Formula; Symmetry; Theory; Magnetic moment [μB per atom]
ClO2F3; Pnma; r²SCAN; 0.0